Simulation summary

[r²SCAN] Zr2AgZn2 in P4/mbm: Bader partial charge averaged over Zr sites = 1.39 e, Bader partial charge averaged over Ag sites = -0.95 e, Bader partial charge averaged over Zn sites = -0.92 e
[r²SCAN] Sc4Ru3Ge in R-3m: Sc–Ru nearest-neighbor distance = 2.71 angstrom, Sc–Ge nearest-neighbor distance = 2.82 angstrom